At the PET-MAD-S 1.6 (machine-learned potential) level, the titanium vanadium tungsten silicide Ti6V3WSi6 (P312) shows a K0 of 156 GPa.
According to LDA, the (1 0 0) face of monoclinic CoGe (d_slab = 16.9 Å) has a density of states within about 0.2 eV of the Fermi energy of 0.645 states/eV per atom.
According to MACE-MPA-0 (machine-learned potential), Al substituting for Pt in MgPtO2 (R-3m) (1 in 7) has a substitution energy E_sub of -3.56 eV.
At the LDA level, a gallium dopant on a titanium site (Ga_Ti) in titanium tin sulfide TiSnS4 (C2/m) (with 25% gallium) (remark: doubtful) shows a density of states within about 0.4 eV of the Fermi energy of 0.305 states/eV per atom.
At the PBEsol level, the (0 0 1) face of rocksalt PbS (d_slab = 12.1 Å) shows an ionization potential of 4.58 eV. When PbS (Fm-3m) is measured, the ionisation energy is 5 eV (photoemission threshold).
At the PBE level, Au substituting for Pb in Pb2SnS3 (P-3m1) (1 in 8) shows a substitution energy E_sub of 1.78 eV.
According to PBEsol, YPtBi (F-43m) has a volume per atom of 24.5 Å3/atom.
At the PBEsol level, the (10-10) face of wurtzite CdS (d_slab = 3.6 Å) shows a surface energy of 0.32 J/m^2.
According to PET-MAD-S 1.6 (machine-learned potential), Ge2Si2C (R3m) has a second-order elastic constant C44 of 54.02 GPa.
According to PBEsol, the (11-20) face of Ga2Al3As4Sb (R3m) (d_slab = 4.1 Å) has a surface energy of 0.58 J/m^2.
At the PBE level, the (0 1 0) face of titanium oxide TiO2 (Pnma) (d_slab = 7.5 Å) shows an average nearest-neighbor distance of 1.823 Å, a slab thickness d between the centres of the outermost atoms of 6.063 Å and a minimum atomic pair distance r_min of 1.818 Å.
According to r2SCAN, the (001) surface of MoPt2-type VPt2 (Immm) (4.2 Å film) (remark: doubtful: it includes the strain energy of another functional's geometry) has a surface energy of 2.50 J/m^2.